First-principles data

| Formula | Space group | System | Theory | Result | observed |
|---|---|---|---|---|---|
| LaBiMgGeO6 | R3 | - | r2SCAN+U | density 7.60 g/cm³ | - |
| PbO | I41/a | - | DFT-HSE06 | formation energy -1.01 eV/atom | PbO (phase not stated): formation enthalpy = -217 kJ/mol (298 K) |
| HfO₃V | R3̄ | - | DFT-r2SCAN | computed least direct gap 1.90 eV | - |
| Pa2GeO6 | P-1 | (001) surface | r2SCAN+rVV10 | surface energy 0.26 J/m2 | - |
| PdPr₂Sn₆ | Cmmm | (100) slab | DFT-r2SCAN | surface energy 0.84 J/m2 | - |
| Al₄C₉Hf₁₂ | C2/m | - | DFT-r2SCAN | computed band gap 0.00 eV | - |
| NNaSSi | Pca2₁ | - | DFT-r2SCAN | hole self-trapping energy 0.26 eV; depth of the self-trapped hole's level 1.24 eV | - |
| Ni₇Si₈Ta₃₃ | I422 | - | DFT-r2SCAN | formation energy -0.38 eV/atom | - |
| BiRh₂Te₃ | P3̄m1 | - | r2SCAN+D4 | shear modulus 28 GPa; Young's modulus 73 GPa | - |
| BaLuSeSn₂Y | I4̄m2 | (001) slab | r2SCAN+rVV10 | work function 1.48 eV | - |
| Ba₂GeLa₂Se₃ | Pmma | - | r2SCAN+rVV10 | bulk modulus 51 GPa | - |
| CsLiO | P4/nmm | - | optB86b-vdW | density 4.86 g/cm³; energy above competing phases 17 meV/atom | - |
| Ag₃Ba₂NaTe₉Y₃ | Cmcm | - | DFT-PBEsol | shear modulus 17 GPa; Young's modulus 43 GPa | - |
| CsMo₃Se₃ | P6₃/m | - | r2SCAN+rVV10 | formation energy -0.86 eV/atom | - |
| Na3InGa2O6 | C2/m | - | r2SCAN+rVV10 | formation energy -2.02 eV/atom | - |
| CuSe₄Tl₂V | Fddd | (011) slab | r2SCAN+rVV10 | surface energy 0.27 J/m2 | - |